Within r2SCAN+rVV10, amorphous La2O3 (remark: a learned potential made the glass) is found to have a mass density of 6.17 g/cm^3. Within r2SCAN+rVV10, amorphous Hf-Si-O (cation ratio Hf:Si = 78:22) (remark: a learned potential made the glass) is found to have a mass density of 7.71 g/cm^3. amorphous silicon barium oxide (Ba/(Si+Ba) = 0.05) was studied in r2SCAN+rVV10 (remark: a learned potential made the glass), where its mass density equals 2.481 g/cm^3, its elastic modulus (E) equals 69.755 GPa, its average coordination number of the cations equals 4.176, its avg. bond length equals 1.729 Å and its formation energy equals -2.990 eV atom⁻¹. Within r2SCAN+rVV10, amorphous boron silicon phosphorus aluminum oxide (Si/(B+Si+P+Al) = 0.26, P/(B+Si+P+Al) = 0.18, Al/(B+Si+P+Al) = 0.1) (remark: a learned potential made the glass) is found to have a mass density of 2.259 g/cm^3, an elastic modulus (E) of 51.930 GPa, an average coordination number of the cations of 3.616, an avg. bond length of 1.520 Å and a formation energy of -2.662 eV atom⁻¹. amorphous lanthanum gallium oxide (La0.6Ga0.4O1.5) was studied in r2SCAN+rVV10 (remark: a learned potential made the glass), where its mass density equals 5.89 g/cm^3. amorphous HfScSiON (30.5 at.% Hf, 4.5 at.% Sc, 2.2 at.% Si, 43.9 at.% O and 18.8 at.% N) was studied in r2SCAN+rVV10 (remark: a learned potential made the glass), where its mass density equals 8.82 g/cm^3. amorphous W51Ti49 was studied in DFT (r2SCAN) (remark: a learned potential made the glass), where its mass density equals 11.697 g/cm^3, its ⟨CN⟩ equals 12.68, its avg. bond length equals 2.885 Å and its formation energy equals 0.207 eV atom⁻¹. amorphous Si65Zn35 oxide was studied in r2SCAN+rVV10 (remark: a learned potential made the glass), where its mass density equals 3.03 g/cm^3. Within r2SCAN+rVV10, amorphous ITZO (Zn:In:Sn = 48:38:14) (remark: a learned potential made the glass) is found to have a mass density of 6.360 g/cm^3, an elastic modulus (E) of 108.508 GPa, an average coordination number of the cations of 4.976, an avg. bond length of 2.079 Å and a formation energy of -1.682 eV atom⁻¹. Within r2SCAN+rVV10, amorphous Zn53Al24In23 oxide (remark: a learned potential made the glass) is found to have a mass density of 5.30 g/cm^3. amorphous silicon aluminum germanium oxide (Al/(Si+Al+Ge) = 0.23, Ge/(Si+Al+Ge) = 0.16) was studied in r2SCAN+rVV10 (remark: a learned potential made the glass), where its mass density equals 2.626 g/cm^3, its elastic modulus (E) equals 71.827 GPa, its average coordination number of the cations equals 4.019, its avg. bond length equals 1.669 Å and its formation energy equals -2.774 eV atom⁻¹. Within r2SCAN+rVV10, amorphous IGZO (Zn:In:Ga = 66:21:13) (remark: a learned potential made the glass) is found to have a mass density of 5.822 g/cm^3, an elastic modulus (E) of 95.070 GPa, an average coordination number of the cations of 4.447, an avg. bond length of 2.016 Å and a formation energy of -1.657 eV atom⁻¹. amorphous Zr75Sr19La6 oxide was studied in r2SCAN+rVV10 (remark: a learned potential made the glass), where its mass density equals 5.213 g/cm^3, its elastic modulus (E) equals 107.396 GPa, its average coordination number of the cations equals 6.377, its avg. bond length equals 2.240 Å and its formation energy equals -3.624 eV atom⁻¹. Within r2SCAN+rVV10, amorphous SiBaON (37.5 at.% Si, 4.2 at.% Ba, 16.9 at.% O and 41.4 at.% N) (remark: a learned potential made the glass) is found to have a mass density of 3.247 g/cm^3, an elastic modulus (E) of 159.517 GPa, an average coordination number of the cations of 4.371, an avg. bond length of 1.929 Å and a formation energy of -1.591 eV atom⁻¹. amorphous Sn57In32Ga11 oxide was studied in r2SCAN+rVV10 (remark: a learned potential made the glass), where its mass density equals 6.553 g/cm^3, its elastic modulus (E) equals 120.138 GPa, its average coordination number of the cations equals 5.617, its avg. bond length equals 2.078 Å and its formation energy equals -1.779 eV atom⁻¹. amorphous zirconium lanthanum tellurium oxide (Zr/(Zr+La+Te) = 0.35, La/(Zr+La+Te) = 0.13) was studied in r2SCAN+rVV10 (remark: a learned potential made the glass), where its mass density equals 5.47 g/cm^3. amorphous Ta50Zr30La20 oxide was studied in r2SCAN+rVV10 (remark: a learned potential made the glass), where its mass density equals 6.99 g/cm^3. Within r2SCAN+rVV10, amorphous Ge–S (22 at.% Ge and 78 at.% S) (remark: a learned potential made the glass) is found to have a mass density of 2.386 g/cm^3, an elastic modulus (E) of 10.276 GPa, a ⟨CN⟩ of 2.440, an avg. bond length of 2.188 Å and a formation energy of -0.164 eV atom⁻¹. amorphous zirconium lanthanum hafnium niobium oxide (La/(Zr+La+Hf+Nb) = 0.29, Hf/(Zr+La+Hf+Nb) = 0.19, Nb/(Zr+La+Hf+Nb) = 0.14) was studied in r2SCAN+rVV10 (remark: a learned potential made the glass), where its mass density equals 6.409 g/cm^3, its elastic modulus (E) equals 117.564 GPa, its average coordination number of the cations equals 6.668, its avg. bond length equals 2.239 Å and its formation energy equals -3.615 eV atom⁻¹. amorphous Si49Sr26Mg25 oxide was studied in a learned potential, where its mass density equals 3.155 g/cm^3, its atomic density equals 71.181 atoms/nm³ and its average coordination number of the cations equals 4.965. Within r2SCAN+rVV10, amorphous tin silicon oxide (Sn0.71Si0.29O2) (remark: a learned potential made the glass) is found to have a mass density of 5.21 g/cm^3. amorphous In–Ge–Sb–Se (16 at.% In, 25 at.% Ge, 11 at.% Sb and 48 at.% Se) was studied in r2SCAN+rVV10 (remark: a learned potential made the glass), where its mass density equals 5.30 g/cm^3. amorphous zinc indium silicon oxide (In/(Zn+In+Si) = 0.34, Si/(Zn+In+Si) = 0.15) was studied in r2SCAN+rVV10 (remark: a learned potential made the glass), where its mass density equals 5.588 g/cm^3, its elastic modulus (E) equals 94.445 GPa, its average coordination number of the cations equals 4.649, its avg. bond length equals 2.010 Å and its formation energy equals -1.910 eV atom⁻¹. amorphous As–Te (36 at.% As and 64 at.% Te) was studied in r2SCAN+rVV10 (remark: a learned potential made the glass), where its mass density equals 5.466 g/cm^3, its elastic modulus (E) equals 18.309 GPa, its ⟨CN⟩ equals 2.453, its avg. bond length equals 2.687 Å and its formation energy equals 0.121 eV atom⁻¹. Within r2SCAN+rVV10, amorphous In66Mg29Ge5 oxide (remark: a learned potential made the glass) is found to have a mass density of 5.91 g/cm^3. amorphous SiTaTiON (24.3 at.% Si, 7.4 at.% Ta, 3.5 at.% Ti, 46 at.% O and 18.8 at.% N) was studied in a learned potential, where its mass density equals 3.795 g/cm^3, its atomic density equals 71.676 atoms/nm³ and its average coordination number of the cations equals 4.289. Within DFT (r2SCAN), W–Y glass (59 at.% W and 41 at.% Y) (remark: a learned potential made the glass) is found to have a mass density of 10.613 g/cm^3, a ⟨CN⟩ of 12.307, an avg. bond length of 3.155 Å and a formation energy of 0.415 eV atom⁻¹. amorphous titanium silicon niobium oxide (Si/(Ti+Si+Nb) = 0.09, Nb/(Ti+Si+Nb) = 0.07) was studied in r2SCAN+rVV10 (remark: a learned potential made the glass), where its mass density equals 3.906 g/cm^3, its elastic modulus (E) equals 124.491 GPa, its average coordination number of the cations equals 5.495, its avg. bond length equals 1.916 Å and its formation energy equals -3.220 eV atom⁻¹. Within DFT (r2SCAN), Co–Nb–Fe glass (73 at.% Co, 14 at.% Nb and 13 at.% Fe) (remark: a learned potential made the glass) is found to have a mass density of 8.731 g/cm^3, a ⟨CN⟩ of 12.669, an avg. bond length of 2.589 Å and a formation energy of 0.080 eV atom⁻¹. amorphous SiAlON (30.2 at.% Si, 6.6 at.% Al, 48.6 at.% O and 14.5 at.% N) was studied in r2SCAN+rVV10 (remark: a learned potential made the glass), where its mass density equals 2.54 g/cm^3. Within DFT (r2SCAN), Co–B glass (78 at.% Co and 22 at.% B) (remark: a learned potential made the glass) is found to have a mass density of 8.320 g/cm^3, a ⟨CN⟩ of 12.225, an avg. bond length of 2.394 Å and a formation energy of 0.029 eV atom⁻¹. Within r2SCAN+rVV10, amorphous Al74Si26 oxide (remark: a learned potential made the glass) is found to have a mass density of 2.90 g/cm^3.